DFT results

## strontium orthostannate (space group P42/ncm, #138), +1% uniaxial strain along [001]
BEEF-vdW results
atomic volume: 15.7 A^3/atom

## In7GaSb8 (space group P-4m2), +0.8% uniaxial strain along [110]
DFT (LDA) results
atomic volume: 33.1 A^3/atom